First-principles data

With r²SCAN, we obtain for a free-standing 0.8 nm diameter [110] nanowire of NbAs (niobium arsenide) (I41md) (periodic Nb7As7 cell of 14 atoms, current parallel to the wire at 300 K, weighted by atomic-sphere projections) (remark: partly reconstructed from the ideal cut; another spin state competes) a ballistic conductance fraction at undercoordinated sites of 92.0 %.
With GGA-PBEsol, we obtain for a free-standing 1.27 nm diameter [2-1-10] nanowire of Co (P63/mmc) (30 atoms per repeat, 300 K, current along the wire, by projection on atomic spheres) (remark: a lower magnetic state may have been missed; the k-mesh may miscount a channel) a ballistic conductance fraction at undercoordinated sites of 57.0 %.
With r²SCAN, we obtain for a free-standing 0.75 nm diameter [111] nanowire of Al (Fm-3m) (19 atoms per repeat, 300 K, current along the wire, by projection on atomic spheres) a ballistic conductance fraction at undercoordinated sites of 88.0 %.
With r²SCAN, we obtain for a free-standing 1.71 nm thick (0001) film of Ru (P63/mmc) (8 atomic layers, with 7.9 H atoms/nm² adsorbed in an ordered layer on the top face, 300 K, current along [11-20], by projection on atomic spheres) a ballistic conductance projected onto layer 6 from the top, normalized to the total of 11.1 %, a ballistic conductance projected onto layer 7 from the top, normalized to the total of 11.6 % and a ballistic conductance projected onto layer 8 from the top, normalized to the total of 16.5 %.
Calculations on a free-standing 3.92 nm thick (111) film of Cu (copper) (Fm-3m) (19 monolayers, 300 K, transport along [10-1], projected onto atomic spheres) with r²SCAN yield a ballistic conductance projected onto layer 7 from the top, normalized to the total of 5.3 %, a ballistic conductance projected onto layer 8 from the top, normalized to the total of 5.3 %, a ballistic conductance projected onto layer 9 from the top, normalized to the total of 5.3 % and a ballistic conductance projected onto layer 10 from the top, normalized to the total of 5.2 %.
With r²SCAN, we obtain for a free-standing 0.95 nm diameter [100] nanowire of RuAl (ruthenium aluminide) (Pm-3m) (periodic Al8Ru8 cell of 16 atoms, current parallel to the wire at 300 K, weighted by atomic-sphere projections) (remark: magnetic here, unlike the bulk, perhaps spuriously; functionals differ widely on its moments) a ballistic conductance fraction at undercoordinated sites of 77.0 %.
Calculations on a free-standing 1.15 nm diameter [100] nanowire of RhSi (rhodium silicide) (P213) (periodic Rh19Si19 cell of 38 atoms, current parallel to the wire at 300 K, weighted by atomic-sphere projections) with r²SCAN yield a ballistic conductance fraction at undercoordinated sites of 68.0 %.
With r²SCAN, we obtain for a free-standing 0.31 nm thick (111) film of CoSi2 (Fm-3m) (3 atomic layers, both faces Si-terminated and cut 0.77 Å above the next Co layer, 300 K, current along [10-1], by projection on atomic spheres) a fraction of the ballistic conductance carried by layer 1 from the top (Si) of 12.4 % and a fraction of the ballistic conductance carried by layer 2 from the top (Co) of 75.2 %.
Calculations on a free-standing 2.96 nm thick (100) film of TiN (titanium nitride) (Fm-3m) (14 monolayers, 300 K, transport along [011], projected onto atomic spheres) with r²SCAN yield a fraction of the ballistic conductance carried by layer 7 from the top (Ti/N) of 7.2 %.
With r²SCAN, we obtain for a free-standing 1.82 nm thick (110) film of NiAl (Pm-3m) (9 atomic layers, with 8.6 H atoms/nm² adsorbed in an ordered layer on the top face, 300 K, current along [001], by projection on atomic spheres) a fraction of the ballistic conductance carried by the adsorbed H atoms of 0.2 %, a fraction of the ballistic conductance carried by layer 1 from the top (Al/Ni) of 7.2 %, a fraction of the ballistic conductance carried by layer 2 from the top (Al/Ni) of 9.4 %, a fraction of the ballistic conductance carried by layer 3 from the top (Al/Ni) of 11.8 %, a fraction of the ballistic conductance carried by layer 4 from the top (Al/Ni) of 10.8 % and a fraction of the ballistic conductance carried by layer 5 from the top (Al/Ni) of 10.8 %.
With r²SCAN, we obtain for a free-standing 0.78 nm thick (001) film of MoSi2 (molybdenum disilicide) (I4/mmm) (atomic layers: 6, termination: Si on Mo (both surfaces), as-cut outer layer spacing: 1.29 Å, adsorbate: F (ordered, top surface, 9.7 atoms/nm²), temperature: 300 K, current direction: [010], projection: atomic spheres) a fraction of the ballistic conductance carried by the adsorbed F atoms of 2.0 %, a fraction of the ballistic conductance carried by layer 1 from the top (Si) of 3.3 %, a fraction of the ballistic conductance carried by layer 2 from the top (Mo) of 41.5 %, a fraction of the ballistic conductance carried by layer 3 from the top (Si) of 2.3 %, a fraction of the ballistic conductance carried by layer 4 from the top (Si) of 1.4 % and a fraction of the ballistic conductance carried by layer 5 from the top (Mo) of 40.3 %.
Calculations on a free-standing 0.97 nm diameter [10-10] nanowire of WC (P-6m2) (36 atoms per repeat, as W18C18, 300 K, current along the wire, by projection on atomic spheres) with r²SCAN (remark: a slightly lower magnetic state may exist) yield a ballistic conductance fraction at undercoordinated sites of 72.0 %.
Calculations on a free-standing 1.42 nm thick (111) film of Ag (silver) (Fm-3m) (6 monolayers, 300 K, transport along [10-1], projected onto atomic spheres) with r²SCAN yield a ballistic conductance projected onto layer 1 from the top, normalized to the total of 16.8 %, a ballistic conductance projected onto layer 2 from the top, normalized to the total of 16.5 % and a ballistic conductance projected onto layer 3 from the top, normalized to the total of 16.8 %.
With r²SCAN, we obtain for a free-standing 1.1 nm thick (111) film of Rh (Fm-3m) (5 atomic layers, 300 K, current along [10-1], by projection on atomic spheres) (remark: magnetic here, unlike the bulk, perhaps spuriously; functionals differ widely on its moments) a ballistic conductance projected onto layer 1 from the top, normalized to the total of 21.5 %, a ballistic conductance projected onto layer 2 from the top, normalized to the total of 19.8 % and a ballistic conductance projected onto layer 3 from the top, normalized to the total of 17.3 %.
With r²SCAN, we obtain for a free-standing 3.07 nm thick (111) film of Al3Sc (Pm-3m) (13 atomic layers, with 3.5 N atoms/nm² adsorbed in an ordered layer on the top face, 300 K, current along [10-1], by projection on atomic spheres) a fraction of the ballistic conductance carried by layer 6 from the top (Al/Sc) of 8.4 %, a fraction of the ballistic conductance carried by layer 7 from the top (Al/Sc) of 8.0 %, a fraction of the ballistic conductance carried by layer 8 from the top (Al/Sc) of 8.1 %, a fraction of the ballistic conductance carried by layer 9 from the top (Al/Sc) of 7.9 %, a fraction of the ballistic conductance carried by layer 10 from the top (Al/Sc) of 6.7 % and a fraction of the ballistic conductance carried by layer 11 from the top (Al/Sc) of 6.5 %.
Calculations on a free-standing 2.94 nm thick (100) film of Pt (Fm-3m) (15 atomic layers, 300 K, current along [011], by projection on atomic spheres) with GGA-PBEsol yield a ballistic conductance projected onto layer 7 from the top, normalized to the total of 6.8 % and a ballistic conductance projected onto layer 8 from the top, normalized to the total of 6.6 %.
Calculations on a free-standing 0.62 nm thick (111) film of NiSi2 (Fm-3m) (6 atomic layers, both faces Si-terminated and cut 0.78 Å above the next Ni layer, with 8 O atoms/nm² adsorbed in an ordered layer on the top face, 300 K, current along [10-1], by projection on atomic spheres) with r²SCAN yield a fraction of the ballistic conductance carried by the adsorbed O atoms of 5.8 %, a fraction of the ballistic conductance carried by layer 1 from the top (Si) of 5.6 %, a fraction of the ballistic conductance carried by layer 2 from the top (Ni) of 24.3 %, a fraction of the ballistic conductance carried by layer 3 from the top (Si) of 6.4 %, a fraction of the ballistic conductance carried by layer 4 from the top (Si) of 5.0 % and a fraction of the ballistic conductance carried by layer 5 from the top (Ni) of 35.9 %.
With r²SCAN, we obtain for a free-standing 0.68 nm thick (110) film of Ir (iridium) (Fm-3m) (5 layers of atoms, upper face decorated with ordered fluorine adatoms (9.5 nm⁻²), J ∥ [1-10], T = 300 K, decomposed by projected weight in spheres around the atoms) (remark: magnetic here, unlike the bulk, perhaps spuriously; functionals differ widely on its moments) a fraction of the ballistic conductance carried by the adsorbed F atoms of 2.3 %, a ballistic conductance projected onto layer 1 from the top, normalized to the total of 20.6 %, a ballistic conductance projected onto layer 2 from the top, normalized to the total of 18.5 %, a ballistic conductance projected onto layer 3 from the top, normalized to the total of 16.3 %, a ballistic conductance projected onto layer 4 from the top, normalized to the total of 18.8 % and a ballistic conductance projected onto layer 5 from the top, normalized to the total of 23.4 %.
Calculations on a free-standing 0.8 nm thick (110) film of CoAl (cobalt aluminide) (Pm-3m) (4 layers of atoms, upper face decorated with ordered fluorine adatoms (8.9 nm⁻²), J ∥ [001], T = 300 K, decomposed by projected weight in spheres around the atoms) with GGA-PBEsol yield a fraction of the ballistic conductance carried by the adsorbed F atoms of 1.2 %, a fraction of the ballistic conductance carried by layer 1 from the top (Al/Co) of 25.0 %, a fraction of the ballistic conductance carried by layer 2 from the top (Al/Co) of 22.1 %, a fraction of the ballistic conductance carried by layer 3 from the top (Al/Co) of 18.4 % and a fraction of the ballistic conductance carried by layer 4 from the top (Al/Co) of 33.3 %.
Calculations on a free-standing 1.82 nm thick (111) film of Mo (molybdenum) (Im-3m) (20 monolayers, 300 K, transport along [10-1], projected onto atomic spheres) with r²SCAN yield a ballistic conductance projected onto layer 1 from the top, normalized to the total of 6.7 %, a ballistic conductance projected onto layer 2 from the top, normalized to the total of 4.5 %, a ballistic conductance projected onto layer 3 from the top, normalized to the total of 6.6 %, a ballistic conductance projected onto layer 4 from the top, normalized to the total of 4.4 %, a ballistic conductance projected onto layer 5 from the top, normalized to the total of 4.2 % and a ballistic conductance projected onto layer 6 from the top, normalized to the total of 4.6 %.
Calculations on a free-standing 1.17 nm thick (010) film of NiSi (Pnma) (7 atomic layers, with 3.5 H atoms/nm² adsorbed in an ordered layer on the top face, 300 K, current along [100], by projection on atomic spheres) with r²SCAN yield a fraction of the ballistic conductance carried by the adsorbed H atoms of 0.2 %, a fraction of the ballistic conductance carried by layer 1 from the top (Ni/Si) of 15.6 %, a fraction of the ballistic conductance carried by layer 2 from the top (Ni/Si) of 12.5 %, a fraction of the ballistic conductance carried by layer 3 from the top (Ni/Si) of 12.8 %, a fraction of the ballistic conductance carried by layer 4 from the top (Ni/Si) of 12.7 % and a fraction of the ballistic conductance carried by layer 5 from the top (Ni/Si) of 12.7 %.
With r²SCAN, we obtain for a free-standing 0.66 nm thick (100) film of CoSi (cobalt monosilicide) (P213) (thickness: 12 atomic layers, both terminations: Co/Si, cut 0.87 Å above the next Co/Si layer, top-face adsorbate: N (ordered, 5.2 atoms/nm²), T: 300 K, current: in-plane <100> axis of higher conductance, projection: atomic spheres) (remark: magnetic here, unlike the bulk, perhaps spuriously; functionals differ widely on its moments) a fraction of the ballistic conductance carried by the adsorbed N atoms of 3.2 %, a fraction of the ballistic conductance carried by layer 1 from the top (Co) of 11.1 %, a fraction of the ballistic conductance carried by layer 2 from the top (Si) of 2.3 %, a fraction of the ballistic conductance carried by layer 3 from the top (Si) of 1.3 %, a fraction of the ballistic conductance carried by layer 4 from the top (Co) of 15.0 % and a fraction of the ballistic conductance carried by layer 5 from the top (Co) of 9.4 %.
Calculations on a free-standing 0.57 nm thick (110) film of CuAl2 (copper dialuminide) (I4/mcm) (5 atomic planes, both surfaces truncated at the Al plane 1.35 Å above the next Al plane, ordered array of 4.9 H adatoms per nm² on the upper surface, current in the [001] direction at 300 K, site-projected within atomic spheres) with r²SCAN yield a fraction of the ballistic conductance carried by the adsorbed H atoms of 1.2 %, a fraction of the ballistic conductance carried by layer 1 from the top (Al) of 17.7 %, a fraction of the ballistic conductance carried by layer 2 from the top (Al) of 6.7 %, a fraction of the ballistic conductance carried by layer 3 from the top (Cu) of 45.9 %, a fraction of the ballistic conductance carried by layer 4 from the top (Al) of 7.7 % and a fraction of the ballistic conductance carried by layer 5 from the top (Al) of 20.7 %.
With r²SCAN, we obtain for a free-standing 1.15 nm thick (111) film of Ta (Im-3m) (12 atomic layers, 300 K, current along [10-1], by projection on atomic spheres) (remark: magnetic here, unlike the bulk, perhaps spuriously; functionals differ widely on its moments) a ballistic conductance projected onto layer 1 from the top, normalized to the total of 7.3 %, a ballistic conductance projected onto layer 2 from the top, normalized to the total of 9.2 %, a ballistic conductance projected onto layer 3 from the top, normalized to the total of 5.5 %, a ballistic conductance projected onto layer 4 from the top, normalized to the total of 8.3 %, a ballistic conductance projected onto layer 5 from the top, normalized to the total of 10.0 % and a ballistic conductance projected onto layer 6 from the top, normalized to the total of 9.6 %.
Calculations on a free-standing 1.69 nm thick (111) film of AlPt (P213) (asymmetric slab of 24 atomic layers, Pt-terminated top surface cut 0.87 Å above the next Al layer, T = 300 K, transport along [10-1], projected onto atomic spheres) with r²SCAN yield a fraction of the ballistic conductance carried by layer 13 from the top (Pt) of 2.3 %, a fraction of the ballistic conductance carried by layer 14 from the top (Al) of 1.0 %, a fraction of the ballistic conductance carried by layer 15 from the top (Pt) of 7.0 %, a fraction of the ballistic conductance carried by layer 16 from the top (Al) of 0.2 %, a fraction of the ballistic conductance carried by layer 17 from the top (Pt) of 2.6 % and a fraction of the ballistic conductance carried by layer 18 from the top (Al) of 1.0 %.
With r²SCAN, we obtain for a free-standing 0.42 nm thick (110) film of TiAl (titanium aluminide) (P4/mmm) (indices of the four-atom cell, 3 atomic layers, both faces Al-terminated, 300 K, current along [1-10], by projection on atomic spheres) a fraction of the ballistic conductance carried by layer 1 from the top (Al) of 8.5 % and a fraction of the ballistic conductance carried by layer 2 from the top (Ti) of 82.9 %.
Calculations on a free-standing 1.7 nm diameter [100] nanowire of W (tungsten) (Im-3m) (45 atoms/cell, 300 K, I ∥ wire axis, site-projected within atomic spheres) with r²SCAN (remark: the k-mesh may miscount a channel) yield a ballistic conductance fraction at undercoordinated sites of 71.0 %.
Calculations on a free-standing 1.11 nm thick (100) film of IrSi (Pnma) (12 atomic layers, both faces Si-terminated and cut 1.00 Å above the next Ir layer, 300 K, current along [010], by projection on atomic spheres) with r²SCAN yield a fraction of the ballistic conductance carried by layer 1 from the top (Si) of 1.6 %, a fraction of the ballistic conductance carried by layer 2 from the top (Ir) of 23.6 %, a fraction of the ballistic conductance carried by layer 3 from the top (Si) of 1.1 %, a fraction of the ballistic conductance carried by layer 4 from the top (Si) of 1.2 %, a fraction of the ballistic conductance carried by layer 5 from the top (Ir) of 21.6 % and a fraction of the ballistic conductance carried by layer 6 from the top (Si) of 1.0 %.
With r²SCAN, we obtain for a free-standing 1.98 nm thick (111) film of TiSi2 (titanium disilicide) (Fddd) (a shortest and c longest, 32-atomic-layer slab, Si termination on both sides, each cut 0.28 Å above the next Si plane, 300 K, current ∥ [1-10], atomic-sphere projection) (remark: partly reconstructed from the ideal cut) a fraction of the ballistic conductance carried by layer 7 from the top (Si) of 0.7 %, a fraction of the ballistic conductance carried by layer 8 from the top (Si) of 0.8 %, a fraction of the ballistic conductance carried by layer 9 from the top (Si) of 0.8 %, a fraction of the ballistic conductance carried by layer 10 from the top (Ti) of 7.0 %, a fraction of the ballistic conductance carried by layer 11 from the top (Ti) of 6.5 % and a fraction of the ballistic conductance carried by layer 12 from the top (Si) of 0.7 %.
With r²SCAN, we obtain for a free-standing 0.81 nm diameter [111] nanowire of RhAl (rhodium aluminide) (Pm-3m) (periodic Al10Rh10 cell of 20 atoms, current parallel to the wire at 300 K, weighted by atomic-sphere projections) a ballistic conductance fraction at undercoordinated sites of 88.0 %.
Calculations on a free-standing 1.09 nm thick (010) film of TiSi (titanium monosilicide) (Pnma) (6 monolayers, 300 K, transport along [001], projected onto atomic spheres) with r²SCAN yield a fraction of the ballistic conductance carried by layer 1 from the top (Ti/Si) of 27.4 %, a fraction of the ballistic conductance carried by layer 2 from the top (Ti/Si) of 11.3 % and a fraction of the ballistic conductance carried by layer 3 from the top (Ti/Si) of 11.4 %.